Computed values

* La2Hf2O7 pyrochlore: PET-OMAD-S (machine-learned potential) atomic volume 14.2 Å³/atom
* ReMn5Pt2 (space group Amm2), uniaxial strain ε = -0.8% along [001]: MACE-MPA-0 (machine-learned potential) atomic volume 13.6 Å³/atom
* BeVCrO4 (space group P2_1/c): PBE+U atomic volume 9.7 Å³/atom
* Cs2HgS (space group Fm-3m): vdW-DF-C09 atomic volume 34.0 Å³/atom